DFT results

transition-state theory on r2SCAN+rVV10 run on a single F adatom on Ir(100) (remark: this method missed its lab check on barriers) finished: rate per path of hopping in the easiest direction (25 °C) = 1.4e+08 s⁻¹, rate per path of hopping in the easiest direction (100 °C) = 1.3e+09 s⁻¹, rate per path of hopping in the easiest direction (250 °C) = 1.6e+10 s⁻¹, rate per path of hopping in the easiest direction (400 °C) = 6.7e+10 s⁻¹